DFT results

1. Cu3Al(021)/TaB2(10-11) junction: r2SCAN+rVV10 work of separation 3.00 J/m², shortest nearest-neighbour distance across the interface 2.13 angstrom, ΔΦ (Cu3Al relative to TaB2) 0.378 eV
2. MgBr2(0001)/FeSe2(001) junction: r2SCAN+rVV10 work of separation 0.217 J/m², shortest nearest-neighbour distance across the interface 3.49 angstrom, interfacial dipole energy -0.182 eV
3. SnO2(110)/Ag2SiS3(001) junction: r2SCAN+rVV10 work of separation 0.501 J/m², shortest nearest-neighbour distance across the interface 2.28 angstrom, interfacial dipole energy 0.387 eV
4. ScNbO4(010)/InGaZnO4(11-20) junction: r2SCAN+rVV10 work of separation 1.12 J/m², shortest nearest-neighbour distance across the interface 2.01 angstrom, interfacial dipole energy 0.204 eV
5. ZnTe(110)/Na2Te(111) junction, fit 2: r2SCAN+rVV10 work of separation 0.244 J/m², shortest nearest-neighbour distance across the interface 2.72 angstrom, interfacial dipole energy 1.10 eV
6. Ag3PSe4(010)/Zn3Mo2O9(001) junction: r2SCAN+rVV10 work of separation 0.405 J/m², shortest nearest-neighbour distance across the interface 2.70 angstrom, interfacial dipole energy 0.317 eV
7. Ar(100)/RbAgO(110) junction: r2SCAN+rVV10 work of separation 0.128 J/m², shortest nearest-neighbour distance across the interface 3.43 angstrom, interfacial dipole energy -0.0787 eV
8. Ir(001) on La2SiO5(−101) (X1 oxyorthosilicate structure): r2SCAN+rVV10 (remark: this method failed a lab check: a work of adhesion's change between two substrates) work of separation 1.38 J/m², effective work of adhesion min(W_sep, 2γ_metal) 1.38 J/m², contact angle 128 °